[HSE06 (relaxed in HSE06)] Cl on O's site in amorphous InGaZnO4, at an O site originally bonded to Ga at 1.86 Å, Zn at 1.97 Å, In at 2.21 Å, Fermi level at the conduction band minimum, against ½Cl2 and ½O2 (remark: a learned potential made the glass; not checked against measurements; one site in one model): formation energy (charge +1) = 2.25 eV
[optB88-vdW//rev-vdW-DF2] the reaction CH3Cl* → CH3* + Cl* on Al-terminated Al3Ta(110) (remark: the same calculation in rev-vdW-DF2 missed its lab check): activation barrier from the adsorbed reactant = 0.56 eV, energy of the transition state relative to the gas-phase reactant = 0.17 eV